| Compound | Symmetry | Functional | Enthalpy of formation [eV/atom] |
|---|---|---|---|
| trigonal Y2O2Te (yttrium oxytelluride) | P-3m1, #164 | r²SCAN | -3.17 |
| orthorhombic InAl4N5 | Pna21, #33 | HSE06 | -1.18 |
| triclinic NaLiV2Mo2O12 | P-1, #2 | r²SCAN+rVV10 | -2.36 |
| trigonal CsRb3Ir4Ta4O24 | P312, #149 | r²SCAN | -1.81 |